Simulation summary

Q: What does hybrid DFT (HSE06) give for B on Si's site next to a vacancy of Si in 3C-SiC [F-43m] (3C polytype, charge -1, spin 1, about Cs symmetry, nucleus: C with 3 Si at 1.84 to 1.85 Å, 3.4 Å from the atom with the most spin, mean of 2 alike) (remark: the ground state is unsure; may be spin-contaminated)?
A: The isotropic ¹³C hyperfine coupling constant is 56.6 MHz, the ¹³C anisotropic hyperfine parameter b (A∥ = a + 2b) is 29.6 MHz, the Voronoi atomic spin population ρ is 0.693 electrons, the local s-channel spin population (PAW-sphere projection) is 0.027 electrons and the local p-channel spin population (PAW-sphere projection) is 0.338 electrons.